Computed values

formula  space group  case  theory  remark  result
orthorhombic MnFe₇ intermetallic  Cmmm  (010) plane strained biaxially by -0.5%  WC  -  magnetic moment 2.0 μB/atom
InSbSeTe₂  -  two-dimensional crystal  PBEsol  -  lowest optical phonon at the zone centre (negative if imaginary) 25.75 cm⁻¹
AlInGa2O6  P-3m1  -1% biaxial strain in the (0001) plane  PBEsol  -  theoretical band gap 2.2 eV
CoAgNi  P3m1  -0.75% uniaxial strain along [0001]  rev-vdW-DF2  doubtful  density of states within about 0.4 eV of the Fermi level 1.145 states/eV per atom; largest spin moment on one atom 1.717 μB; energy relative to the unstrained cell 0.481 meV/atom; uniaxial stress, positive in tension -1.621 GPa